- RaSnCl6 (radium tin chloride) (R-3, No. 148): r²SCAN formation energy -1.8 eV per atom
- Au3PSe4 (Pmn21): PBEsol formation energy 0.1 eV per atom
- Mg-Co-Ga compound Mg2Co3Ga (R-3m, No. 166): TPSS (remark: doubtful: it includes the strain energy of another functional's geometry) formation energy -0.1 eV per atom
- As3Ga2In3Sb2 (I-4m2, No. 119): r2SCAN+D3(BJ) (remark: doubtful: it includes the strain energy of another functional's geometry) formation energy -0.3 eV per atom
- V4Mo3Ru2 (P-3m1): LDA (remark: doubtful: it includes the strain energy of another functional's geometry) formation energy -0.2 eV per atom
- BCIr2 (P-6m2, No. 187): vdW-DF-cx (remark: doubtful: it includes the strain energy of another functional's geometry) formation energy 0.4 eV per atom
- Al2In3P4Sb (R3m, No. 160): HSE06 (remark: doubtful: it includes the strain energy of another functional's geometry) formation energy -0.4 eV per atom
- Li5AgSe4 (lithium silver selenide) (C2/m, No. 12): r²SCAN formation energy -1.0 eV per atom
- Cr4Mo3 (C2/m): PBEsol formation energy 0.1 eV per atom
- Mg-Pt-Zn compound Mg4Pt3Zn (P4/mmm, No. 123): HSE06 (remark: doubtful: it includes the strain energy of another functional's geometry) formation energy -0.8 eV per atom
- Mg2IrZnO6 (magnesium iridium zinc oxide) (R3, No. 146): MACE-MPA-0 (machine-learned potential) formation energy -1.7 eV per atom
- BaRu2Sb2 (I4/mmm): PBEsol formation energy -0.4 eV per atom
- Mg-In-Zn-Sn compound MgIn2ZnSn2 (Ibam, No. 72): PBEsol formation energy 0.0 eV per atom
- Ta-Mn-Pd compound TaMnPd2 (I4/mmm, No. 139): BEEF-vdW (remark: not the ground state) formation energy -0.3 eV per atom
- Sr2FeNbO6 (strontium iron niobate) (C2/m, No. 12): SOGGA (remark: not the ground state) formation energy -2.6 eV per atom
- MnFeCo3Ni3 (P4mm): PBEsol formation energy 0.0 eV per atom